DFT results

Ca2LaCu in P4mm, (110) surface, 5.1 Å film by DFT-HSE06 (remark: doubtful: it includes the strain energy of another functional's geometry) -> specific surface energy 0.52 J/m^2
LaYBC2 in #107, (100) surface, 9.4 Å thick by BEEF-vdW (remark: doubtful: it includes the strain energy of another functional's geometry) -> specific surface energy 1.46 J/m^2
ScInO in #166, (10-11) surface, 11.8 Å thick by DFT (LDA) (remark: doubtful: it includes the strain energy of another functional's geometry) -> specific surface energy 0.93 J/m^2
Zn2WO4 in #15, (001) surface, 8.7 Å thick by DFT-PBEsol (remark: doubtful: the cells may differ in a second way, such as a distortion that only some of them made, so their differences needn't come from the stated change) -> specific surface energy 0.82 J/m^2
MgZrIrIn in #216, (110) surface, 4.6 Å thick by MACE-MPA-0 (machine-learned potential) -> specific surface energy 1.02 J/m^2
TiMo8 in C2/m, (100) surface, 6.0 Å film by PET-OMat-S (machine-learned potential) -> specific surface energy 3.00 J/m^2
Ta2N in #162, (11-20) surface, 10.5 Å thick by r2SCAN+SOC (remark: doubtful: it includes the strain energy of another functional's geometry) -> specific surface energy 3.41 J/m^2
TiNbMoCo in Imm2, (100) surface, 11.1 Å film by MACE-MPA-0 (machine-learned potential) -> specific surface energy 2.42 J/m^2
BaMg3 in #225, (110) surface, 11.0 Å thick by N12-SX (remark: doubtful: it includes the strain energy of another functional's geometry) -> specific surface energy 0.62 J/m^2
TlCdAsBr6 in #149, (11-20) surface, 3.5 Å thick by r2SCAN+SOC (remark: doubtful: it includes the strain energy of another functional's geometry) -> specific surface energy 0.14 J/m^2
Mn2Fe2Co in #69, (010) surface, 5.9 Å thick by DFT-HSE06 (remark: doubtful: it includes the strain energy of another functional's geometry) -> specific surface energy 1.82 J/m^2
RuNi5 in #59, (010) surface, 3.7 Å thick by DFT-HSE06 (remark: doubtful: it includes the strain energy of another functional's geometry) -> specific surface energy 1.83 J/m^2
HfSnSe2Te2 in #12, (010) surface, 7.7 Å thick by DFT-r2SCAN (remark: doubtful: it includes the strain energy of another functional's geometry) -> specific surface energy 0.42 J/m^2
Rb3TaSe2Po2 in #42, (110) surface, 8.5 Å thick by DFT-r2SCAN -> specific surface energy 0.17 J/m^2
Ca6Pd2Ge in #189, (10-10) surface, 20.1 Å thick by DFT-HSE06 (remark: doubtful: it includes the strain energy of another functional's geometry) -> specific surface energy 0.56 J/m^2
Hf3Au5 in #123, (110) surface, 9.9 Å thick by DFT-HSE06 (remark: doubtful: it includes the strain energy of another functional's geometry) -> specific surface energy 1.30 J/m^2
LaTaO4 in I41/a, (001) surface, 11.5 Å film by PET-OMAD-S (machine-learned potential) -> specific surface energy 0.40 J/m^2
ScNi2Sb in #225, (110) surface, 6.5 Å thick by DFT-r2SCAN (remark: doubtful: it includes the strain energy of another functional's geometry) -> specific surface energy 1.15 J/m^2
BaGaAl in #187, (11-20) surface, 17.7 Å thick by vdW-DF-C09 (remark: doubtful: it includes the strain energy of another functional's geometry) -> specific surface energy 1.06 J/m^2
MnSb2O6 in P-31m, (11-20) surface, 10.4 Å film by r2SCAN+rVV10 (remark: doubtful: it includes the strain energy of another functional's geometry) -> specific surface energy 1.68 J/m^2
Rb2MgHF3 in #71, (100) surface, 8.1 Å thick by MS0 (remark: doubtful: it includes the strain energy of another functional's geometry) -> specific surface energy 0.36 J/m^2
Rb2LiRhH6 in #164, (11-20) surface, 8.9 Å thick by DFT (LDA) (remark: doubtful: it includes the strain energy of another functional's geometry) -> specific surface energy 0.37 J/m^2
Zr2ZnN in #166, (11-20) surface, 6.5 Å thick by DFT-HSE06 (remark: doubtful: it includes the strain energy of another functional's geometry) -> specific surface energy 1.94 J/m^2
pyrite-type SiN2, (110) surface, 4.7 Å thick by WC (remark: doubtful: it includes the strain energy of another functional's geometry) -> specific surface energy 4.85 J/m^2
LaYPS in #160, (11-20) surface, 4.0 Å thick by r2SCAN+D3(BJ)+SOC (remark: doubtful: it includes the strain energy of another functional's geometry) -> specific surface energy 1.32 J/m^2
NiSiO3 in #15, (001) surface, 7.3 Å thick by rigid-ion Morse (force field) (remark: doubtful: the cells may differ in a second way, such as a distortion that only some of them made, so their differences needn't come from the stated change) -> specific surface energy 1.65 J/m^2
Co4Zn in #87, (100) surface, 8.3 Å thick by DFT-r2SCAN -> specific surface energy 2.24 J/m^2
Fe8Sn in I4/mmm, (100) surface, 11.3 Å film by DFT-PBEsol (remark: doubtful) -> specific surface energy 2.99 J/m^2
CoNiSn4 in #166, (11-20) surface, 8.7 Å thick by DFT-PBEsol -> specific surface energy 0.93 J/m^2
KLiCu2Cl4 in #23, (001) surface, 12.0 Å thick by DFT-r2SCAN -> specific surface energy 0.13 J/m^2
Nb2WMoC4 in #156, (11-20) surface, 4.4 Å thick by PET-OMat-S (machine-learned potential) -> specific surface energy 2.94 J/m^2
Y6AsSe5 in #12, (010) surface, 12.1 Å thick by DFT-HSE06 (remark: doubtful: it includes the strain energy of another functional's geometry) -> specific surface energy 0.85 J/m^2